Computed values

| Crystal | Symmetry | Case | Method | Remark | Result | experimental value |
|---|---|---|---|---|---|---|
| CdIn2GeO6 | R3 | - | SevenNet-l3i5 (machine-learned potential) | - | formation energy from the elements -1.5 eV per atom | - |
| hexagonal Ta5Si3 | P6_3/mcm, #193 | - | GGA-PBEsol | - | ρ_calc 13.03 g cm⁻³; average nearest-neighbor distance 2.591 Å; cell parameter a 7.468 Å; cell parameter along the c axis 5.220 Å; d_avg (Ta site to first-shell neighbours) 2.916 Å | density 13.06 g/cm³ (hexagonal, theoretical density), a = 7.459, c = 5.215 Å (hexagonal, stabilized by carbon, nitrogen and boron) |
| tetragonal Yb2SO | P4/mmm, #123 | (001) biaxial strain, ε = -1% | GGA-PBE | doubtful | atomic volume 18 A^3/atom | - |
| rhombohedral Re3Al | R-3m, #166 | - | MACE-MPA-0 (machine-learned potential) | - | elastic tensor component C44 53.63 GPa; Poisson's ratio (Hill) 0.396; speed of sound (longitudinal, polycrystalline) 5.002 km/s; transverse elastic wave velocity in the polycrystal 2.072 km/s; elastic Debye temperature θD 285.8 K | - |
| alpha-FeBiO3 | - | - | MS2 | not the ground state | density of electronic states g(E) within roughly 0.2 eV on either side of the Fermi level 0.599 states/eV per atom; degree of spin polarisation around EF -99.99 %; highest spin moment of any atom 0.778 μB | ordered moment 3.8 μB (for Fe, approximate) |
| monoclinic WHfO4 | P2_1/c, #14 | uniaxially strained by -1% along [010] | MACE-MPA-0 (machine-learned potential) | - | energy relative to the unstrained structure 0.320 meV per atom; stress along the uniaxial loading direction (positive for tension) -0.846 GPa | - |
| orthorhombic ordered Mg0.5Cd0.5S0.25Se0.25Te0.5 | Pmm2, #25 | - | GGA-PBE | doubtful | directionally averaged hole effective mass (harmonic mean) 0.308 mₑ | - |
| La2Sc2InGa2N7 | Imm2 | - | r²SCAN | - | directionally averaged hole effective mass (harmonic mean) 0.787 mₑ | - |